Simulation summary

Task: estimate the DFT-HSE06 result for Cs₄BeGa₃Ti₃O₁₂(AsO₄) (space group P2₁).
Answer: formation enthalpy -2.4 eV/atom

Q: What does r²SCAN+rVV10 give for CoSbAs (space group P2₁/c)?
A: The formation enthalpy is -0.2 eV/atom.

Q: What does DFT-HSE06 give for Sr₂Cu(BO₃)₂ (space group P2₁/c)?
A: The calculated min. direct gap is 4.32 eV.

Q: What does r²SCAN+rVV10 give for LiNO₃ (space group P4₃32)?
A: The rigidity modulus is 3 GPa and the modulus of elasticity in tension is 7 GPa.

Q: What does r²SCAN+rVV10 give for CsAgIn₄ (space group P4/nmm)?
A: The formation enthalpy is -0.1 eV/atom.

Q: What does DFT-r2SCAN give for the (100) face of Fe₂NiSi₃ (space group Cmmm)?
A: The E_vac − E_F is 4.8 eV.

Q: What does DFT-HSE06 give for PtMo₂O₈ (space group P2₁3)?
A: The calculated VBM–CBM gap is 3.3 eV.

Q: What does r²SCAN+rVV10 give for ZnBe₃Te₄ (space group Pmn2₁)?
A: The magnetic moment is 0.0 μB/atom.

Q: What does r²SCAN+rVV10 give for InAsP6 (space group R3m)?
A: The magnetic moment is 0.0 μB/atom.

Task: estimate the DFT-r2SCAN result for InSe (space group Pnnm).
Answer: bulk elastic modulus 25 GPa
In experiments on InSe (phase not stated), the bulk modulus is 24 GPa.

Task: estimate the DFT-r2SCAN result for CaSc₂TeO₇ (space group Cmcm).
Answer: average volume per atom 12 Å3/atom

Task: estimate the the study of a defect (r²SCAN+rVV10, against HSE06's band edges, with one trapped carrier's self-interaction removed) result for Al on Si's site in Be2SiS2Cl4 (space group Ibam).
Answer: ΔE_f of the defect at midgap under optimal growth conditions for its formation 0.42 eV

Task: estimate the DFT-r2SCAN result for Ti₂Mo₃N₆ (space group P6₃/mcm).
Answer: D_calc 6.95 g/cm^3, atomisation energy per atom 6.08 eV/atom and density of states at the Fermi level 0.52 per eV per atom

Task: estimate the DFT-HSE06 result for BiCuCl₄ (space group P4₁22).
Answer: calculated VBM–CBM gap 2.9 eV

Q: What does DFT-HSE06 give for Zn₅GeF₁₂ (space group C2/m)?
A: The magnetic moment is 0.0 μB/atom.

Task: estimate the DFT-r2SCAN result for Cd₂Zn₄(NH₂)₃F₉ (space group Cmc2₁).
Answer: self-trapped hole level depth 2.41 eV and STH binding energy 1.01 eV

Q: What does DFT-r2SCAN give for Sc₆In₂N₅ (space group P6₃/mmc)?
A: The magnetic moment is 0.0 μB/atom.

Task: estimate the r²SCAN, against HSE06's band edges result for Ni on Cu's site in K4Cu2Te2S (space group Pbcn).
Answer: donor ionization energy 2.15 eV, deepest defect level measured from the nearest band edge 0.62 eV, energy of the defect's acceptor level (E_VBM = 0) 2.30 eV, defect capture barrier E_b (classical) 2.57 eV and E_peak of the acceptor emission 1.83 eV

Q: What does r²SCAN+rVV10 give for InGa2AlAs4 (space group I-42m)?
A: The magnetic moment is 0.0 μB/atom.

Q: What does DFT-r2SCAN give for the (116) face of YNiP₂ (space group I4̄m2) (spin-paired calculation)?
A: The E_vac − E_F is 4.0 eV.

Task: estimate the RPBE result for the (112) face of Pd₂GaSn₃ (space group I4̄2d).
Answer: E_ads(C) from RPBE 4.17 eV, energy of adsorption of CH₃ (GGA-RPBE) 0.79 eV and DFT-RPBE adsorption energy of atomic carbon minus that of CH₃ 3.38 eV

Q: What does DFT-r2SCAN give for GeW₂TeSe₄ (space group P3)?
A: The formation enthalpy is -0.4 eV/atom.

Q: What does HSEsol give for NaBiCu₂₃As₇S₃₂ (space group P4̄2m)?
A: The average volume per atom is 18 Å3/atom.

Q: What does G0W0 with spin-orbit coupling give for Ga₅As₃Te₃ (space group P31m)?
A: The calculated VBM–CBM gap is 1.1 eV.

Task: estimate the r²SCAN+rVV10 result for 1T-VS₂.
Answer: bulk elastic modulus 42 GPa

Task: estimate the rev-vdW-DF2 result for Cu2WTe4 (space group I-42m).
Answer: average volume per atom 28 Å3/atom

Task: estimate the r²SCAN+rVV10 result for PdGaF₇ (space group Cmcm).
Answer: D_calc 4.30 g/cm^3, decomposition energy ΔE_d (compound minus competing phases) 71 meV/atom and atomisation energy per atom 3.53 eV/atom

Q: What does DFT-HSE06 give for Li₂CaSiO₄ (space group I4̄2m)?
A: The calculated min. direct gap is 7.72 eV.

Task: estimate the r²SCAN+rVV10 result for Cs₂NiAl₄Si₂ (space group Ccce).
Answer: magnetic moment 0.0 μB/atom

Q: What does DFT-r2SCAN give for ScNb₂Tc₂ (space group I4/mmm)?
A: The mean E_vac for a set of vacancies is 2.43 eV.

Q: What does DFT-r2SCAN give for Ta₅Ni₃₅CuIn₅Te₄ (space group Amm2)?
A: The calculated VBM–CBM gap is 0.0 eV.

Q: What does r²SCAN+rVV10 give for Mg₂ZnO₃ (space group C2/c)?
A: The D_calc is 4.79 g/cm^3, the decomposition energy ΔE_d (compound minus competing phases) is 23 meV/atom and the atomisation energy per atom is 4.86 eV/atom.